* clean (0001) facet of Ru, tricarbonyl(1,3-cyclohexadiene)ruthenium adsorbed, simulation cell cross-section 1.01 nm²: r²SCAN+rVV10 change in the cell's dipole moment on adsorption (positive if its positive end points outward) 0.52 e Å, ΔWF upon adsorption -0.96 eV, shift in the adsorption energy due to zero-point vibrations -0.05 eV, harmonic ΔS of adsorption at 250 °C and 1 bar -247 J/(mol K)
* Sn solute at the Σ9 (114)[1$\bar{1}$0] STGB in bcc Mo, Mo-site substitution, solute areal density 1.19 nm⁻²: r²SCAN minimum Sn-Mo internuclear distance 2.81 angstrom, Bader-analysis charge state of the tin solute (negative = electrons gained) -0.05 e, additional expansion perpendicular to the boundary plane vs. the clean boundary 0.05 angstrom
* uncovered (111) face of CoSi$_{2}$ with a terminal silicon–cobalt–silicon trilayer, Cl atom (bonded to Si and Co of the surface) of reacted TaCl5 (split into Cl3Ta (on Co and Si), Cl (on Si) and Cl (on Co and Si)), surface coverage 0.91 nm⁻²: PBEsol ΔSCF on r²SCAN+rVV10 geometries (remark: not checked against measurements; other products may be lower) Cl 2p3/2 binding energy shift relative to the average over inequivalent Cl atoms bonded to Ta in gas-phase TaCl$_{5}$, with the adsorbate-free surface's work function added -1.96 eV
* amorphous InGaZnO4 of low density (4.75 g/cm³), O atom (bonded to 1 Ga and 2 Zn at 1.81 to 1.92 Å), defect-free, quenched sample 5: HSE06 on r²SCAN geometries (remark: such values missed their lab check; a learned potential made the glass) nuclear quadrupole coupling constant C_Q of ¹⁷O 6.25 MHz
* gas-phase reaction BiCl → Bi + Cl: CCSD(T)//PBE0-D3(BJ) (remark: not checked against measurements; spin-orbit coupling is treated only roughly) reaction enthalpy for bond cleavage at 298 K 280.5 kJ mol⁻¹
* single hydrogen atom at an oxygen vacancy site in amorphous In-Ga-Zn oxide, cation ratio In:Ga:Zn = 1:3:6, q = +1, H–Ga = 1.61 Å, H–Zn = 2.08 Å, nearest O at 2.59 Å from H: r²SCAN (remark: a learned potential made the glass; this method's wavenumbers just missed their lab check) highest harmonic vibrational frequency of H 1680 cm^-1, Bader charge of H -0.45 e
* amorphous In-Ga-Zn-O (In:Ga:Zn = 2:1:1), Zn atom (neighbours O at 1.89, 1.93, 2.03, 2.13 and 2.34 Å; nearest metal Ga at 2.86 Å; 4.34 Å from the defect) at interstitial H (charge 0; as H on metal; nearest metals Ga at 1.9 Å, Zn at 2.6 Å, Ga at 2.7 Å, Ga at 2.8 Å and In at 2.9 Å): HSE06 on r²SCAN geometries (remark: a learned potential made the glass; the isotropic part lacks core polarization; this form is never the stable one in HSE06) ⁶⁷Zn isotropic hyperfine parameter A$_{iso}$ -4.9 MHz, smallest-magnitude principal component of the zinc-67 hyperfine interaction -4.2 MHz, ⁶⁷Zn HFC tensor principal value of intermediate magnitude -4.8 MHz, largest-magnitude principal component of the zinc-67 hyperfine interaction -5.7 MHz
* single Ir atom on free-standing ML 1T-TiS$_{2}$ with a top-bottom S vacancy pair at the shortest possible separation, relaxed adsorption geometry: r²SCAN+rVV10 (remark: the spin state depends on the k-mesh) Hirshfeld magnetic moment of Ir 0.00 Bohr magnetons, spin moment of the whole cell (N↑ − N↓) 0 Bohr magnetons
* gas-phase reaction Pt(CH2CHCH2)2 → Pt + CH2CHCH2CH2CHCH2: RPBE//PBE0-D3(BJ) (remark: not checked against measurements; spin-orbit coupling is treated only roughly; a ground state's spin is unsure) molar enthalpy of reaction at 298 K 326.5 kJ mol⁻¹
* free-standing (001) slab of tetragonal (P42/nmc) Hf$_{0.5}$Zr$_{0.5}$O$_{2}$ with 6 cation layers, indexing cell: 3.6 × 3.6 × 5.2 Å, cation order: alternating Hf/Zr planes, NH$_{3}$ coverage: 1 per 26 Å² cell on each face: r²SCAN+rVV10 (remark: not checked against measurements; the film left that phase as it relaxed, and what it became depends on the search; sensitive to the arrangement of H) size of the vacuum-level shift from one face to the other 0.00 eV
* gaseous BH2(CO), name: carbonyldihydridoboron: B2GP-PLYP-D3(BJ)//ωB97X-D3(BJ) (remark: not checked against measurements) IP_vert 8.80 eV, adiabatic ionisation potential (AIP) 8.51 eV, vertical electron affinity 0.92 eV, EA (adiabatic) 1.07 eV, anion vertical electron detachment energy (VEDE) 1.17 eV
* alpha-quartz SiO$_{2}$, Fe replacing Si, ground-state configuration in each charge state: HSE06 (remark: the supercell may bias an open shell's anisotropy; not checked against measurements) ε(+1/0) − E$_{VBM}$ at ΔV/V = -1.5% (hydrostatic) 0.486 eV, ε(+1/0) − E$_{VBM}$ at ΔV/V = +1.5% (hydrostatic) 0.416 eV, ε(+1/0) − E$_{VBM}$ at -2% biaxial (001) strain 0.527 eV, ε(+1/0) − E$_{VBM}$ at +2% biaxial (001) strain 0.395 eV, defect level E(+1/0) − E$_{v}$ in the most stable orientation, uniaxially stressed along [100] to -1% strain 0.459 eV, defect level E(+1/0) − E$_{v}$ in the most stable orientation, uniaxially stressed along [100] to +1% strain 0.424 eV
* dimerized Ge(100)-(2×1), θ(H) = 1 ML, one H on every dimer atom, reaction Ge-H* + Hf(NEtMe)4 → Ge-Hf(NEtMe)3* + HNEtMe (ligand exchange on a hydrogen-ended surface), periodic surface cell, 1.28 nm²: ωB97M-V//r²SCAN+rVV10 (remark: not checked against measurements; a lower path may exist) activation energy with respect to the adsorbed reactant 0.58 eV, transition state energy with respect to the isolated reactants -0.42 eV, reverse barrier height with respect to the products in their adsorbed state 0.73 eV, overall activation energy, largest rise from any state to a later one, with desorption included 0.58 eV
* m-HfO$_{2}$, Co interstitial, total spin moment of 1 μB in the 0 charge state and 0 μB in the -1 charge state: DD-r²SCAN (remark: such barriers missed their lab check, and real ones can be far lower) classical electron trapping barrier from configuration-coordinate potential energy curves, defect charge 0 before capture 0.01 eV, Marcus barrier for electron capture in charge state 0 0.01 eV
* gaseous CoOF⁻, quartet, anion of: fluorooxocobalt: ωB97X-D3(BJ) Hirshfeld charge on Co 0.03 e, Hirshfeld charge on O -0.60 e, Hirshfeld charge on F -0.43 e, Hirshfeld N$_{α}$ − N$_{β}$ for the Co atom 2.43, Hirshfeld N$_{α}$ − N$_{β}$ for the O atom 0.50, Hirshfeld N$_{α}$ − N$_{β}$ for the F atom 0.07
* an adlayer of CHC on Al/Ru-terminated RuAl(110), 1.01 nm² cell: rev-vdW-DF2 (remark: not checked against measurements; at best metastable in rev-vdW-DF2; a forced packing, past saturation) average formation energy per adsorbed species at 8.9 per square nanometre, relative to CH$_{4}$ and H$_{2}$ in the gas phase 3.20 eV
* body-centered cubic Nb, migration of the Al$_\text{Nb}$–V$_\text{Nb}$ pair, path: the lowest for long-range travel: r²SCAN (remark: a rival form or path lies close; an unconfirmed saddle; the same calculation in PBEsol missed its lab check) activation volume for migration (positive when the barrier increases with pressure) 1.5 Å³, lowest slope of migration energy vs. tensile biaxial strain in the (110) plane among hop orientations -65 meV/%, rate of change of the diffusion barrier with equibiaxial tensile strain in the (110) plane, highest value over orientations 50 meV/%, strain derivative of the migration barrier for uniaxial stress along [100] (tensile strain positive) -5 meV/%
* Zr on Ti's site in amorphous TiN, mean over sites: r²SCAN (remark: not checked against measurements; a learned potential made the glass; sites were chosen for an easy hop of the host's atom) vacancy binding energy, E$_{b}$, with a neighbouring Ti vacancy (positive if attractive) 0.13 eV, activation barrier for a jump into an adjacent vacant Ti site 1.51 eV, activation energy offset from titanium self-diffusion by vacancy hopping (migration energy difference minus vacancy binding energy) 0.01 eV
* oxygen vacancy in amorphous mixed In–Zn oxide, metal ratio In:Zn = 1:2, number of atoms: 156, sample index: 7, Fermi level: CBM, reference: ½O$_{2}$: HISS (remark: a learned potential made the glass; not checked against measurements; corrected for the glass's own relaxation) ΔE$_{f}$ of the most stable configuration among the sites, q = +2 2.24 eV, ΔE$_{f}$ of the most stable configuration among the sites, q = 0 3.03 eV
* aluminum (111) surface, bare before adsorption, with 1.2 × 10¹⁴ N atoms/cm² adsorbed, removal of one surface atom as Al(g), 0.83 nm^2 surface supercell: RPBE//r²SCAN+rVV10 (remark: not checked against measurements; a rebuilt layer, which a real surface needn't reach; an upper bound) removal energy of the most easily removed site found, with surface species providing any ligands 3.79 eV
* amorphous In-Ga-Zn-O (In:Ga:Zn = 5:1:6), O atom (bonded to 2 In and 2 Zn; 2.53 Å from the defect) at an O vacancy holding one H (charge +1; as H on metal; the missing O was bonded to 2 In and 2 Zn; nearest metals Zn at 2.0 Å, In at 2.2 Å, Zn at 2.2 Å, In at 2.3 Å and Ga at 3.7 Å): LAK on r²SCAN geometries (remark: such values missed their lab check; a learned potential made the glass; the sign means little, as η is near 1) nuclear quadrupole coupling constant C_Q of ¹⁷O -2.30 MHz
* gaseous TaCl3: ωB97M-V//PBE0-D3(BJ) (remark: spin-contaminated; a ground state's spin is unsure) multiplicity of the most stable spin state 1
* an extra Na atom in borosilicate glass with four B to 15 Si, charge +1, Fermi level at mid-gap, mean over cells' lowest sites: r²SCAN+rVV10 on r²SCAN geometries (remark: not checked against measurements; the glass is a bond-switching model) E$_{sol}$ vs. bulk Na -1.82 eV, solution energy with a gas-phase Na atom as reference -2.95 eV
* HF$_{2}$⁻ attack on Si(SiH$_{3}$)(OH)$_{2}$-H (a cluster representing silicon) with Si–H cleavage in water, 3 additional explicit water molecules, 1 M etchant, associative mechanism: r²SCAN-D4/SMD//B3LYP-D4 (remark: this method missed its lab check; the change with temperature is unreliable) log10(k$_{Eyring}$/s⁻¹) per bond at 80 °C with 1 mol/L etchant 5.1
* gas-phase ion-pair formation e⁻ + HNiPr2 → NHiPr⁺ (rearranged) + iPr⁻ + e⁻, parent molecule: diisopropylamine: r²SCAN-D4//ωB97X-D3(BJ) (remark: not checked against measurements) 0 K thermochemical threshold energy 8.33 eV
* gaseous BCl3(NMe3), name: trichloro(trimethylamine)boron: ωB97X-D3(BJ) distance between the central B atom and a coordinating Cl atom 1.836 angstrom, distance between B and N 1.650 angstrom, Cl-B-Cl bond angle 111 °, Cl-B-N bond angle 108 °
* aqueous-phase silicon–germanium bond oxidation of SiH$_{2}$(GeH$_{3}$)-GeH$_{3}$ (a model cluster for SiGe) with H$_{2}$O$_{2}$ as the oxidant and F⁻ present, 3 extra explicit H2O, preassociated etchant at 1 mol/L, multistep oxidation: r²SCAN-D4/SMD//B3LYP-D4 (remark: this method missed its lab check) relative Gibbs energy of the pre-reactive complex (25 °C, separated reactants as zero) 23.9 kJ mol⁻¹, relative Gibbs energy of TS1 (Si-O bond forming and H transfer, 25 °C, separated reactants taken as zero) 67.7 kJ mol⁻¹, G(adduct intermediate) − G(separated reactants) at 25 °C 65.7 kJ mol⁻¹, ΔG(isolated reactants → TS2) at 25 °C (Ge-O formation, Si-Ge and O-O cleavage and H transfer in TS2) 70.6 kJ mol⁻¹, relative Gibbs energy of the post-reaction complex (25 °C, separated reactants as zero) -390.5 kJ mol⁻¹
* HF/W(110): rev-vdW-DF2 ΔE$_{ZPE}$ upon adsorption 0.01 eV, net adsorbate charge (Bader partitioning of the electron density) -0.11 e, adsorbate-induced work function change, one adsorbate per 1.14 nm² -0.01 eV, harmonic ν$_{max}$ of the adsorbate 3130 cm^-1
* hexagonal WS$_{2}$ (2H, P63/mmc) with 6.25% Br occupancy of the S site (2.3×10²¹ Br atoms/cm³), ordered uncharged dopants in a bulk layered crystal, r2SCAN+rVV10-optimized lattice of the undoped material, spin-orbit effects ignored: r²SCAN on r²SCAN+rVV10 geometries (remark: not checked against measurements) root-mean-square matrix element for electron scattering by dopants, multiplied by the cell volume, at wavevector transfer 1.14 Å⁻¹ and 0.01 eV from the band edge 44 eV Å³
* Si DB backed by three Si atoms near the Si(001)/Si$_{2}$N$_{2}$O interface, 1.0 Å into the Si from interface 2, total charge -1, reaction: Si-H + H in a bond of the channel → bare Si + H2: HISS + transition-state theory with a kT/h prefactor (remark: one path at one site in one model; the bonds that change differ from those named; the same calculation in HSE06 missed its lab check) log10 k$_{f}$ (k$_{f}$ in s⁻¹, ZPE-corrected) at 125 °C -14.7, log10 k$_{f}$ (k$_{f}$ in s⁻¹, ZPE-corrected) at 400 °C -3.2
* the gas-phase dissociative electron attachment e⁻ + RhClBr → RhBr + Cl⁻: B2GP-PLYP-D3(BJ)//ωB97X-D3(BJ) (remark: not checked against measurements) 0 K thermochemical threshold energy -0.61 eV
* CoF3 (space group R-3c): rev-vdW-DF2 (remark: not checked against measurements; open d shells are described poorly without a U) E$_{form}$ -1.84 eV/atom; vs lab value: CoF3 (rhombic): formation enthalpy -811 kJ/mol, or -2.1 eV/atom